{"compound": "Hf diffusion in the fcc Ir matrix, away from grain boundaries", "method": "r²SCAN", "remark": "this method missed its lab check", "migration barrier of the pair of substitutional Hf and a vacancy on Ir sites [eV]": 2.68}